DFT results

a-In–Ga–Zn–O with cation ratio In:Ga:Zn = 3:1:1, O atom (bonded to 4 In at 2.10 to 2.40 Å), defect-free, quenched sample 6 by r2SCAN with semicore states (remark: such values missed their lab check; a learned potential made the glass) → ¹⁷O NMR quadrupolar coupling parameter C_Q 1.95 MHz
amorphous In-Ga oxide (In:Ga = 1:2), O atom (bonded to 1 In and 2 Ga at 1.83 to 2.08 Å), defect-free, quenched sample 6 by r2SCAN with semicore states (remark: such values missed their lab check; a learned potential made the glass) → ¹⁷O NMR quadrupolar coupling parameter C_Q 5.76 MHz
amorphous InGaZnO4 of low density (5.24 g/cm³), O atom (bonded to 2 In and 2 Zn; 2.57 Å from the defect) at an O vacancy holding one H (charge -1; as H on metal; the missing O was bonded to 2 In and 1 Zn; nearest metals In at 1.5 Å, In at 1.8 Å, Zn at 2.1 Å, Ga at 3.3 Å and Zn at 3.5 Å) by LAK on r2SCAN geometries (remark: such values missed their lab check; a learned potential made the glass; it may ionize in a larger cell; metals trap two of the electrons, and in HSE06 such forms are almost never as stable as charge +1) → ¹⁷O NMR quadrupolar coupling parameter C_Q -2.09 MHz
a-In–Ga–Zn–O with cation ratio In:Ga:Zn = 2:3:1, O atom (bonded to 1 In, 1 Ga and 1 Zn at 1.84 to 2.07 Å), defect-free, quenched sample 8 by r2SCAN with semicore states (remark: such values missed their lab check; a learned potential made the glass) → ¹⁷O NMR quadrupolar coupling parameter C_Q 5.66 MHz
a-InZnO (In:Zn = 1:5), O atom (bonded to 1 In and 3 Zn; 2.89 Å from the defect) at an O vacancy (charge +2; the missing O was bonded to 4 Zn; nearest metals Zn at 1.9 Å, Zn at 2.2 Å, Zn at 2.5 Å, Zn at 2.5 Å and Zn at 3.3 Å) by r²SCAN (remark: such values missed their lab check; a learned potential made the glass; the sign means little, as η is near 1) → ¹⁷O NMR quadrupolar coupling parameter C_Q -2.76 MHz, EFG tensor asymmetry 0.93
a-InGaO (In:Ga = 3:1), O atom (bonded to 2 In and 1 Ga; 3.47 Å from the defect) at an O vacancy holding one H (charge -1; as H on metal; the missing O was bonded to 4 In; nearest metals In at 1.7 Å, In at 2.3 Å, In at 2.4 Å, In at 2.7 Å and In at 3.2 Å) by r²SCAN (remark: such values missed their lab check; a learned potential made the glass; it may ionize in a larger cell; metals trap two of the electrons, and in HSE06 such forms are almost never as stable as charge +1) → ¹⁷O NMR quadrupolar coupling parameter C_Q 5.24 MHz, EFG tensor asymmetry 0.11
amorphous In-Ga oxide (In:Ga = 1:5), O atom (bonded to 3 Ga; to 2 Ga without the defect; 3.37 Å from the defect) at an O vacancy (charge +2; the missing O was bonded to 3 Ga; nearest metals Ga at 1.6 Å, Ga at 2.0 Å, Ga at 2.1 Å, In at 2.9 Å and Ga at 3.6 Å) by r²SCAN (remark: such values missed their lab check; a learned potential made the glass) → ¹⁷O NMR quadrupolar coupling parameter C_Q 4.77 MHz, EFG tensor asymmetry 0.18
a-InGaO (In:Ga = 1:1), O atom (bonded to 2 In and 1 Ga; 3.65 Å from the defect) at interstitial H (charge +1; as a hydroxyl; nearest metals Ga at 2.3 Å, Ga at 2.4 Å, Ga at 2.7 Å, Ga at 2.8 Å and In at 2.9 Å) by LAK on r2SCAN geometries (remark: such values missed their lab check; a learned potential made the glass) → ¹⁷O NMR quadrupolar coupling parameter C_Q 3.61 MHz
amorphous In-Zn oxide (In:Zn = 2:1), O atom (bonded to 3 In and 1 Zn; 2.35 Å from the defect) at an O vacancy (charge +2; the missing O was bonded to 3 In and 1 Zn; nearest metals Zn at 2.1 Å, In at 2.4 Å, In at 2.5 Å, In at 3.0 Å and Zn at 3.7 Å) by r²SCAN (remark: such values missed their lab check; a learned potential made the glass; includes a lasting rearrangement of the glass; the sign means little, as η is near 1) → ¹⁷O NMR quadrupolar coupling parameter C_Q -2.33 MHz, EFG tensor asymmetry 0.97
a-In–Ga–Zn–O with cation ratio In:Ga:Zn = 2:1:2, O atom (bonded to 3 In and 1 Zn at 2.07 to 2.20 Å), defect-free, quenched sample 5 by LAK on r2SCAN geometries (remark: such values missed their lab check; a learned potential made the glass) → ¹⁷O NMR quadrupolar coupling parameter C_Q -2.70 MHz
a-In–Ga–Zn–O with cation ratio In:Ga:Zn = 3:2:1, O atom (bonded to 1 Ga and 3 Zn; 2.71 Å from the defect) at an O vacancy holding one H (charge +1; as H on metal; the missing O was bonded to 1 In, 1 Ga and 2 Zn; nearest metals In at 2.0 Å, Zn at 2.1 Å, Zn at 2.3 Å, Ga at 2.5 Å and In at 3.6 Å) by r²SCAN (remark: such values missed their lab check; a learned potential made the glass; includes a lasting rearrangement of the glass) → ¹⁷O NMR quadrupolar coupling parameter C_Q -2.38 MHz, EFG tensor asymmetry 0.72
a-In–Ga–Zn–O with cation ratio In:Ga:Zn = 2:1:3, O atom (bonded to 2 In and 2 Zn; 3.56 Å from the defect) at interstitial H (charge -1; as a hydroxyl; nearest metals Zn at 2.4 Å, Zn at 2.5 Å, Ga at 2.5 Å, In at 2.8 Å and Ga at 3.0 Å) by LAK on r2SCAN geometries (remark: such values missed their lab check; a learned potential made the glass; metals trap two of the electrons, and in HSE06 such forms are almost never as stable as charge +1; includes a lasting rearrangement of the glass) → ¹⁷O NMR quadrupolar coupling parameter C_Q -2.87 MHz